{"compound": "reaction NbO(NH2)2(g) + e⁻ → NbO(NH2)(g) + NH2⁻(g)", "method": "ωB97M-V//ωB97X-D3(BJ)", "remark": "not checked against measurements", "thermodynamic threshold energy at 0 K [eV]": 3.86}
{"compound": "gas-phase dissociative electron attachment e⁻ + AlHEt → AlH⁻ + C2H5", "method": "r2SCAN-D4//ωB97X-D3(BJ)", "remark": "not checked against measurements", "thermodynamic threshold energy at 0 K [eV]": 1.40}
{"compound": "neutral loss of PF3 on electron ionization of gaseous RuH(PF3)3 (products: RuH(PF3)2⁺ + PF3 + 2 e⁻)", "method": "B2GP-PLYP-D3(BJ)//ωB97X-D3(BJ)", "remark": "not checked against measurements", "thermodynamic threshold energy at 0 K [eV]": 8.96}
{"compound": "neutral loss of SiH3 on electron ionization of gaseous Mg(SiH3)2 (products: Mg(SiH3)⁺ + SiH3 + 2 e⁻)", "method": "r2SCAN-D4//ωB97X-D3(BJ)", "remark": "not checked against measurements", "thermodynamic threshold energy at 0 K [eV]": 8.92}
{"compound": "electron-induced dipolar dissociation of gaseous WHCl2 into H⁻ and WCl2⁺", "method": "PBE0-D3(BJ)//ωB97X-D3(BJ)", "remark": "not checked against measurements", "thermodynamic threshold energy at 0 K [eV]": 10.32}
{"compound": "gas-phase ion-pair formation e⁻ + AlMeEt → AlMe⁺ + C2H5⁻ + e⁻", "method": "PBE0-D3(BJ)//ωB97X-D3(BJ)", "remark": "not checked against measurements", "thermodynamic threshold energy at 0 K [eV]": 9.75}
{"compound": "dissociative attachment process e + BH2(CO) → H + BH(CO)⁻ in the gas phase", "method": "B2GP-PLYP-D3(BJ)//ωB97X-D3(BJ)", "remark": "not checked against measurements", "thermodynamic threshold energy at 0 K [eV]": 2.71}
{"compound": "gas-phase dissociative electron attachment e⁻ + Ga(MeCp)Me2 → GaMe2 + MeCp⁻", "method": "r2SCAN-D4//ωB97X-D3(BJ)", "remark": "not checked against measurements", "thermodynamic threshold energy at 0 K [eV]": 1.25}
{"compound": "gas-phase dissociative ionization e⁻ + Hf(MeCp)2(OMe) → Hf(MeCp)2⁺ + OCH3 + 2 e⁻", "method": "PBE0-D3(BJ)//ωB97X-D3(BJ)", "remark": "not checked against measurements", "thermodynamic threshold energy at 0 K [eV]": 10.00}
{"compound": "the gas-phase dissociative ionization e⁻ + SiH3(NCO) → SiH2(NCO)⁺ + H + 2 e⁻", "method": "B2GP-PLYP-D3(BJ)//ωB97X-D3(BJ)", "remark": "not checked against measurements", "thermodynamic threshold energy at 0 K [eV]": 11.35}
{"compound": "gas-phase dissociative ionization e⁻ + Al(OiPr) → Al + OiPr⁺ (rearranged) + 2 e⁻", "method": "PBE0-D3(BJ)//ωB97X-D3(BJ)", "remark": "not checked against measurements", "thermodynamic threshold energy at 0 K [eV]": 10.52}
{"compound": "gas-phase negative ion formation via e⁻ + RuF3(OH) → RuF2(OH) + F⁻", "method": "r2SCAN-D4//ωB97X-D3(BJ)", "remark": "not checked against measurements; a ground state's spin is unsure", "thermodynamic threshold energy at 0 K [eV]": 0.65}
{"compound": "gas-phase dissociative ionization e⁻ + Nb(O)Me → NbO⁺ + CH3 + 2 e⁻", "method": "r2SCAN-D4//ωB97X-D3(BJ)", "remark": "not checked against measurements", "thermodynamic threshold energy at 0 K [eV]": 9.92}
{"compound": "neutral loss of SiH3 on electron ionization of gaseous Al(SiH3)2 (products: Al(SiH3)⁺ + SiH3 + 2 e⁻)", "method": "PBE0-D3(BJ)//ωB97X-D3(BJ)", "remark": "not checked against measurements", "thermodynamic threshold energy at 0 K [eV]": 9.11}
{"compound": "gas-phase ion-pair formation e⁻ + SiMe2I2 → SiMe2I⁺ + I⁻ + e⁻", "method": "CCSD(T)//ωB97X-D3(BJ)", "remark": "not checked against measurements", "thermodynamic threshold energy at 0 K [eV]": 6.94}
{"compound": "gas-phase dissociative ionization e⁻ + WPhCl5 → WCl5 + Ph⁺ + 2 e⁻", "method": "PBE0-D3(BJ)//ωB97X-D3(BJ)", "remark": "not checked against measurements", "thermodynamic threshold energy at 0 K [eV]": 9.70}
{"compound": "dissociative electron ionisation of an isolated GeCl3(OAc) molecule giving neutral GeCl2(OAc), Cl⁺ and 2 outgoing electrons", "method": "PBE0-D3(BJ)//ωB97X-D3(BJ)", "remark": "not checked against measurements", "thermodynamic threshold energy at 0 K [eV]": 16.67}
{"compound": "LiBr⁻ production from (LiBr)2(g) by electron attachment with loss of neutral LiBr", "method": "ωB97M-V//ωB97X-D3(BJ)", "remark": "not checked against measurements", "thermodynamic threshold energy at 0 K [eV]": 1.53}
{"compound": "the gas-phase dissociative ionization e⁻ + SnH3(NMe2) → SnH3⁺ + NMe2 + 2 e⁻", "method": "PBE0-D3(BJ)//ωB97X-D3(BJ)", "remark": "not checked against measurements", "thermodynamic threshold energy at 0 K [eV]": 10.03}
{"compound": "Cr⁻ production from gas-phase CrBr by electron attachment with Br atom loss", "method": "r2SCAN-D4//ωB97X-D3(BJ)", "remark": "not checked against measurements; includes a large, rough spin-orbit shift", "thermodynamic threshold energy at 0 K [eV]": 2.95}
{"compound": "the gas-phase dissociative electron attachment e⁻ + Si(iPr)F3 → Si(iPr)F2 + F⁻", "method": "B2GP-PLYP-D3(BJ)//ωB97X-D3(BJ)", "remark": "not checked against measurements", "thermodynamic threshold energy at 0 K [eV]": 3.60}
{"compound": "gas-phase dissociative electron attachment e⁻ + AlCl2(NHtBu) → AlCl(NHtBu)⁻ + Cl", "method": "r2SCAN-D4//ωB97X-D3(BJ)", "remark": "not checked against measurements", "thermodynamic threshold energy at 0 K [eV]": 3.46}
{"compound": "gas-phase dissociative electron attachment e⁻ + CuCp(C2Me2) → CuCp⁻ + MeC≡CMe", "system": "C2Me2: 2-butyne", "method": "r2SCAN-D4//ωB97X-D3(BJ)", "remark": "not checked against measurements; a structure keeps a stray imaginary mode", "thermodynamic threshold energy at 0 K [eV]": 1.07}
{"compound": "the gas-phase ion-pair formation e⁻ + TiOBr → TiBr⁺ + O⁻ + e⁻", "method": "PBE0-D3(BJ)//ωB97X-D3(BJ)", "remark": "not checked against measurements", "thermodynamic threshold energy at 0 K [eV]": 12.43}